First-principles data

* the gas-phase dissociative electron attachment e⁻ + nOctSH → CH3CH2CH2CH2CH2CH2CH2CH2 + SH⁻, parent molecule: 1-octanethiol: B2GP-PLYP-D3(BJ)//ωB97X-D3(BJ) (remark: not checked against measurements) thermochemical onset at 0 K 0.89 eV
* MgF⁻ formation by electron attachment to gas-phase MgF$_2$ with loss of a neutral fluorine atom: r2SCAN-D4//ωB97X-D3(BJ) (remark: not checked against measurements) thermochemical onset at 0 K 4.64 eV
* SiH(NSi$_2$H$_6$)⁻ formation by electron attachment to gas-phase SiH$_2$(NSi$_2$H$_6$) with loss of a neutral hydrogen atom: CCSD(T)//ωB97X-D3(BJ) (remark: not checked against measurements) thermochemical onset at 0 K 1.50 eV
* gas-phase negative ion formation via e⁻ + AlHF → AlH + F⁻: PBE0-D3(BJ)//ωB97X-D3(BJ) (remark: not checked against measurements) thermochemical onset at 0 K 2.04 eV